Computed values

Sr2Eu2Bi2O [I4/mmm] | r2SCAN+rVV10 | mean Bader charge (Sr) 1.40 e | mean Bader charge (Eu) 1.28 e | mean Bader charge (Bi) -1.93 e | mean Bader charge (O) -1.48 e
Ag9Zn2Al [P4/mmm] | r²SCAN | mean Bader charge (Ag) -0.18 e | mean Bader charge (Zn) 0.32 e | mean Bader charge (Al) 1.01 e
Zr3Co5B2 [P4/mbm] | r²SCAN | mean Bader charge (Zr) 1.53 e | mean Bader charge (Co) -0.66 e | mean Bader charge (B) -0.65 e
Zr2TiPd3 [Cmmm] | r²SCAN | mean Bader charge (Zr) 1.42 e | mean Bader charge (Ti) 1.49 e | mean Bader charge (Pd) -1.44 e